Task: estimate the DFT (r2SCAN) result for CuCdF4 in I4/mcm.
Answer: gap slope with pressure 0.8 meV/GPa, calculated gap slope with log volume -0.09 eV, calculated least direct gap slope with log volume -0.13 eV, log moment slope with log volume 0.05 and hydrostatic bulk modulus 103 GPa

Task: estimate the r2SCAN+rVV10 result for RbSe5Tl in Cm.
Answer: gap slope with pressure -62.0 meV/GPa, calculated gap slope with log volume 1.50 eV, calculated least direct gap slope with log volume 0.79 eV and hydrostatic bulk modulus 24.2 GPa